First-principles data

- elemental barium in Im-3m, under biaxial strain of +3% in the (001) plane: DFT-PBEsol ρ_ab (phonon-limited, 300 K) 33.00 micro-ohm cm, phonon-limited electrical resistivity ρ_c at 300 K 33.46 micro-ohm cm, electron-phonon coupling constant λ 0.271, mean free path of electrons at 300 K 9.183 nm; vs measured: unstrained Ba (Im-3m): resistivity = 36 μΩ cm (293 K); unstrained Ba (bcc, Im-3m): resistivity = 34 μΩ cm (300 K)
- In2GeTe in I-42d: HISS+SOC volume 32.1 Å³ per atom
- LaCu2Pt3 in Cmmm: DFT (r2SCAN) room-temperature resistivity 17.2 micro-ohm cm
- K4NiP2S8 in P-1: DFT (r2SCAN) (remark: doubtful) m_e* 3.26 m0
- Sc3GaN4 in C2/m, with the lattice vectors of Sc3InN4: DFT-PBEsol calculated minimum direct energy gap 1.223 eV
- TiNbMoAl in P4mm, +1.8% shear, axes [001] and [110]: DFT (r2SCAN) D(E) averaged from about 0.2 eV below to about 0.2 eV above E_F 0.470 states/eV per atom, average Fermi velocity 2.886 10⁵ m/s, elastic strain energy 1.365 meV atom⁻¹, stress in shear 1.429 GPa
- HfAlC2 in P4/mmm: DFT (r2SCAN) formation enthalpy -0.18 eV atom⁻¹
- RbIF in I4/mmm, with the lattice vectors of CsIF: DFT (r2SCAN) softest optical mode frequency at q = 0 (negative if unstable) 30.90 cm-1
- In3GaP3As in Pm, under biaxial strain of -0.75% in the (001) plane: DFT (r2SCAN) softest optical mode frequency at q = 0 (negative if unstable) 57.11 cm-1
- Ca6SnO8 in Fm-3m: DFT-PBEsol elastic stiffness c44 66.78 GPa, ν (Hill average) 0.234, longitudinal sound velocity v_l (polycrystalline) 7.193 km s⁻¹, polycrystalline transverse sound velocity 4.237 km s⁻¹, Debye temperature from elastic wave velocities 577.4 K
- Co3CuN in Pm-3m: DFT-PBEsol D(E) averaged from about 0.2 eV below to about 0.2 eV above E_F 1.309 states/eV per atom, spin polarization P close to the Fermi level -65.29 %, modulus of rigidity (Hill average) 105.9 GPa, Young's modulus E in the Hill approximation 276.0 GPa, elastic stiffness c11 441.8 GPa, elastic stiffness c12 129.3 GPa
- Ga2AlN2Sb in Cm: PET-OMAD-S (machine-learned potential) compression modulus 92 GPa
- WFeCoSi in F-43m, on the lattice of NbFeCoSi: DFT (LDA) D(E) averaged from about 0.2 eV below to about 0.2 eV above E_F 1.117 states/eV per atom, average Fermi velocity 2.146 10⁵ m/s, spin polarization P close to the Fermi level -34.45 %, highest spin magnetic moment among all atomic sites 1.206 μB
- Ti2CoAl3 in P4/mmm: PBEsol+DMFT largest local d moment surviving at long times in the paramagnet 0.305 μB, maximum instantaneous local moment of a d shell 1.666 μB, quasi-particle mass in units of the bare band mass 1.397
- Sc2CrAuC in P4/mmm, 4 GPa: DFT (r2SCAN) (remark: doubtful: differences from other cells or methods may come from unequal k-meshes, smearings or other settings) highest spin magnetic moment among all atomic sites 2.302 μB
- Au2SnTe3 in Cmc21: r2SCAN+D3(BJ) (remark: doubtful: the cells may differ in a second way, such as a distortion that only some of them made, so their differences needn't come from the stated change; without LO-TO splitting) highest phonon wavenumber at q = 0 (without LO–TO splitting) 184 cm-1